DFT results

| Compound | Symmetry | Method | Remark | Formation energy [eV per atom] | experiment |
|---|---|---|---|---|---|
| rock-salt SrO | Fm-3m | RPA@r2SCAN | - | -3.03 | formation enthalpy -590.4 kJ/mol (298 K) |
| Co2Ir | P-6m2 | r2SCAN meta-GGA | not the ground state; doubtful | 0.03 | - |
| Cu2InBSe4 | I-4 | DFT-LDA | - | -0.24 | - |
| Sr2Al3Ga5S14 | P1 | optPBE-vdW | doubtful: it includes the strain energy of another functional's geometry | -1.20 | - |
| NbWSi | Pnma | r2SCAN meta-GGA | - | -0.44 | - |
| CrWMo2Pt8 | I4/mmm | MACE-MPA-0 (machine-learned potential) | - | -0.31 | - |
| Al3NPAs | P3m1 | r2SCAN meta-GGA | - | -0.64 | - |
| CsKRb2Ag4Te4 | I4mm | r2SCAN meta-GGA | - | -0.74 | - |